{"compound": "Ag2CdSSe3Sn", "space_group": "P1, #1", "method": "r2SCAN meta-GGA", "ΔEf [eV atom⁻¹]": -0.43}
{"compound": "Mg16PoS8Se15Zn8", "space_group": "P1, #1", "method": "r2SCANh", "ΔEf [eV atom⁻¹]": -1.31}
{"compound": "Bi3PbS6", "space_group": "Cmc21, #36", "method": "r2SCAN+rVV10", "ΔEf [eV atom⁻¹]": -0.34}
{"compound": "alpha-GaPO4", "space_group": "P3121", "method": "r2SCAN+rVV10", "ΔEf [eV atom⁻¹]": -2.35, "experimental value": "formation enthalpy = -1413 kJ/mol (trigonal)"}
{"compound": "Ga3NO3", "space_group": "R-3m, #166", "method": "HSE06 hybrid DFT", "ΔEf [eV atom⁻¹]": -1.50}
{"compound": "PdScZn", "space_group": "Cmcm, #63", "method": "r2SCAN meta-GGA", "ΔEf [eV atom⁻¹]": -0.74}
{"compound": "Bi2CoZr4", "space_group": "I4/mcm, #140", "method": "r2SCAN+rVV10", "ΔEf [eV atom⁻¹]": -0.43}
{"compound": "AgSb2", "space_group": "C2/c, #15", "method": "r2SCAN meta-GGA", "ΔEf [eV atom⁻¹]": 0.06}